* γ-indium monoselenide in R3m, rhombohedral, 2D form, N = 3 layers: r²SCAN+D3(BJ) electron band mass 0.16 mₑ
* monoclinic Ga$_{2}$Al$_{5}$N$_{7}$ in C2/m, monoclinic: PET-MAD-S 1.6+D3(BJ) (machine-learned potential) volume per atom 8.5 Å³ per atom
* monoclinic La$_{4}$B$_{2}$O$_{5}$ in C2/m, monoclinic: TPSS (remark: doubtful: it includes the strain energy of another functional's geometry) formation energy from the elements -2.40 eV per atom
* orthorhombic Fe$_{3}$Ni$_{3}$Pd$_{2}$ in Cmmm, orthorhombic: PET-OMat-S (machine-learned potential) bulk modulus B 161 GPa
* orthorhombic WInO$_{4}$ in Cmmm, orthorhombic, (010)-oriented surface, 3.5 Å thick: HSEsol DOS within ~0.2 eV of E$_{F}$ 0.480 states/eV per atom
* monoclinic InAl$_{2}$B$_{2}$As$_{5}$ in Cm, monoclinic, (010)-oriented surface, 5.6 Å thick: SevenNet-0+D3(BJ) (machine-learned potential) surface formation energy 0.70 J/m²
* Mn2PdN in C2/m, C substituting for N, 1 in 8: PBEsol DOS within ~0.4 eV of E$_{F}$ 0.709 states/eV per atom, spin polarization near E$_{F}$ -1.18 %, total spin magnetic moment of the cell 0.275 μB, largest local spin magnetic moment μ$_{spin}$ 2.561 μB
* monoclinic V$_{7}$Mo$_{2}$ in C2/m, monoclinic, (100)-oriented surface, 17.9 Å thick: r2SCAN work function Φ 3.79 eV
* WZ gallium arsenide, gallium-site tungsten (W$_{\mathrm{Ga}}$), site fraction 1/24: PBEsol (remark: doubtful: the moment doesn't fit the electron count, so bands are partly filled on this k-mesh) total spin magnetic moment of the cell 1.247 μB, largest local spin magnetic moment μ$_{spin}$ 0.670 μB
* hexagonal Ca$_{5}$As$_{3}$ in P6$_{3}$/mcm, hexagonal, calcium-site strontium (Sr$_{\mathrm{Ca}}$) (14-fold site), site fraction 1/20: GAM (remark: doubtful: it includes the strain energy of another functional's geometry) ΔE$_{sub}$ 0.17 eV
* tetragonal SrCa$_{2}$YPt in P4/mmm, tetragonal, neutral calcium monovacancy (V$_{\mathrm{Ca}}$) (site 2 of 2), 30-site supercell, all Δμ = 0 relative to the elemental phases: PBEsol (remark: doubtful: it relaxed to a cell whose proportions differ from the given one's by over 8%) E$_{f}$ 1.32 eV
* Ti3In in Pmmn: optB86b-vdW DOS within ~0.2 eV of E$_{F}$ 0.933 states/eV per atom
* trigonal Hf$_{2}$TaS$_{2}$Se$_{4}$ in P3m1, trigonal, neutral selenium monovacancy (V$_{\mathrm{Se}}$) (site 4 of 4), cell size N$_{atoms}$ = 36: r²SCAN+rVV10+SOC DOS within ~0.4 eV of E$_{F}$ 0.202 states/eV per atom
* Hf4CoBi2 in I4/mcm, (101) surface, 11.5 Å film: r2SCAN mean NN distance 2.678 Å, z$_{max}$ − z$_{min}$ of the slab's atomic positions 10.58 Å, shortest interatomic distance d$_{min}$ 2.398 Å
* Ag9Cu in P4/mmm: PET-OMAD-S (machine-learned potential) formation energy from the elements 0.02 eV per atom
* layered lithium niobite, niobium-site cobalt (Co$_{\mathrm{Nb}}$), x_Co = 12.5%: PBEsol (remark: doubtful: the moment doesn't fit the electron count, so bands are partly filled on this k-mesh) total spin magnetic moment of the cell 3.625 μB, largest local spin magnetic moment μ$_{spin}$ 2.268 μB